When an S atom (bonded to 6 F) of intact adsorbed SF6 on hydroxylated monoclinic ZrO2(-111), with 4.5 bridging OH per nm² (coverage 0.75 per nm²) is calculated with r2SCAN+rVV10, the minimum bond distance r_min(S–F) is 1.56 angstrom, the longest S–F bond length is 1.60 angstrom and the Δz above the uppermost heavy atom of the adsorbate-free surface is 2.2 angstrom.